First-principles data

SnGe4Se3Te2 (I4mm)
functional: r2SCAN meta-GGA
hole conductivity effective mass (directional harmonic mean): 0.126 m₀